DFT-PBE run on Sr2TiNbO6 [I4/m] (remark: doubtful: it includes the strain energy of another functional's geometry) finished: formation enthalpy = -2.99 eV/atom
PET-OMat-S (machine-learned potential) run on Rh2LaAs2 [P4/nmm] finished: formation enthalpy = -0.97 eV/atom
PBE+rVV10L run on SnTi3S8 [P-3m1], atomically thin sheet, number of layers: 1 (remark: doubtful: it includes the strain energy of another functional's geometry) finished: formation enthalpy = -1.03 eV/atom
DFT-PBE run on GaInS2, atomically thin sheet (remark: doubtful: it includes the strain energy of another functional's geometry) finished: formation enthalpy = -0.56 eV/atom
PET-OMat-S (machine-learned potential) run on CSi5 [C2/m] finished: formation enthalpy = 0.27 eV/atom
SCAN run on BaCaMg2Zn2 [Amm2] (remark: doubtful: it includes the strain energy of another functional's geometry) finished: formation enthalpy = -0.13 eV/atom
vdW-DF-C09 run on AuAgK4Sb2 [C2/m] finished: formation enthalpy = -0.45 eV/atom
DFT-PBEsol run on Al4Co [I4/m] finished: formation enthalpy = -0.17 eV/atom; vs observed: Al4Co (γ): formation enthalpy = -161 kJ/mol
PET-OMat-S+D3(BJ) (machine-learned potential) run on HgTe [F-43m] finished: formation enthalpy = -0.09 eV/atom; vs observed: formation enthalpy = -33.9 kJ/mol (298 K)
PBE+D3(BJ) run on Ga5In3Se8 [Cm], atomically thin sheet, number of layers: 1 finished: formation enthalpy = -0.46 eV/atom
DFT-PBE run on Cr2AgRb2KO8 [P-3m1] finished: formation enthalpy = -1.80 eV/atom
SCAN run on B4PN3 [P-43m] finished: formation enthalpy = -0.67 eV/atom